Within OFR2, Fe2RuSc3Si3 (space group Amm2) (remark: doubtful: it includes the strain energy of another functional's geometry) is found to have a formation energy of -0.70 eV/atom.
Within r²SCAN, Co3Cu6Ti2Zr (space group Fmmm) is found to have a formation energy of -0.10 eV/atom.
Ca4PdIn (space group C2/c) was studied in r2SCAN+rVV10 (remark: doubtful: it includes the strain energy of another functional's geometry), where its formation energy equals -0.46 eV/atom.
Ce2Fe3Ge9La (space group Fmm2) was studied in PET-OMat-S (machine-learned potential), where its formation energy equals -0.52 eV/atom.
NbSe6Ti2 (space group C2/m) was studied in MS-PBEl (remark: doubtful: it includes the strain energy of another functional's geometry), where its formation energy equals -1.00 eV/atom.
Within r²SCAN, W6Si3C2N (space group P2) is found to have a formation energy of 0.07 eV/atom.
Nb5Mo4Ru (space group P4/mmm) was studied in SevenNet-l3i5 (machine-learned potential), where its formation energy equals -0.16 eV/atom.
Ag2BaZn2 (space group I4/mmm) was studied in LDA (remark: doubtful: it includes the strain energy of another functional's geometry), where its formation energy equals -0.16 eV/atom.
Within r²SCAN, AgAuBr6Cs8 (space group Immm) is found to have a formation energy of -1.60 eV/atom.
Ca3Ga2P4 (space group C2/c) was studied in r²SCAN, where its formation energy equals -1.04 eV/atom.
Within GGA-PBEsol, Al2B4Mo3Ni (space group Cm) is found to have a formation energy of -0.37 eV/atom.
Within SevenNet-l3i5 (machine-learned potential), O6Pb2ReZn (space group I4/m) is found to have a formation energy of -1.31 eV/atom.
Within vdW-DF2, AgAuCa6 (space group I4/mmm) (remark: doubtful: it includes the strain energy of another functional's geometry) is found to have a formation energy of -0.39 eV/atom.
Co9LuY2 (space group R-3m) was studied in N12 (remark: doubtful: it includes the strain energy of another functional's geometry), where its formation energy equals -0.15 eV/atom.
ordered Al3Te2.5Se1.5 (space group Pm) was studied in rev-vdW-DF2, where its formation energy equals -0.49 eV/atom.
Ag3PdSr2Zn4 (space group P-4m2) was studied in PET-OMAD-S (machine-learned potential), where its formation energy equals -0.27 eV/atom.